DFT results

## cubic perovskite TlMnCl3 (Pm-3m)
RPBE results
formation energy: -1.10 eV/atom

## calcite-type FeBO3 (R-3c)
DFT (LDA) results
formation energy: -2.05 eV/atom

## Cs2HfF6 (P-3m1)
vdW-DF-cx results
formation energy: -3.54 eV/atom

## gamma-CuI (F-43m, no. 216)
MACE-MPA-0 (a learned potential that was trained on PBE), at its own relaxed structure and not DFT's results
formation energy: -0.15 eV/atom
expt.: formation enthalpy = -0.352 eV/atom (cubic, 298 K)

## rocksalt PrAs
DFT-r2SCAN results
formation energy: -1.78 eV/atom
expt.: formation enthalpy = -73.4 kcal/mol, or -1.59 eV/atom (NaCl structure)

## bismite (Bi2O3)
revPBE results
formation energy: -1.07 eV/atom
expt.: formation enthalpy = -574 kJ/mol (monoclinic, 298 K)

## α-CoI2 (P-3m1, no. 164)
r2SCAN+D4 results
formation energy: -0.25 eV/atom
expt.: formation enthalpy = -22.2 kcal/mol (298 K)

## SbSeI (Pnma, no. 62)
BLYP results
remark: it relaxed far from the starting structure
formation energy: -0.30 eV/atom
expt.: formation enthalpy = -22.3 kcal/mol (vapour pressure measurement)

## HfAu3 (Pmmn, no. 59)
HSE06, corrected for spin-orbit coupling results
formation energy: -0.52 eV/atom

## cubic Laves phase LaRu2
r2SCAN+D3 results
formation energy: -0.10 eV/atom

## orthorhombic Cs2SO4
r2SCANh results
formation energy: -2.05 eV/atom
expt.: formation enthalpy = -1444.3 kJ/mol (orthorhombic, 298 K)

## Ti4Ni2O (Fd-3m, no. 227)
HSE06+D3 results
formation energy: -1.15 eV/atom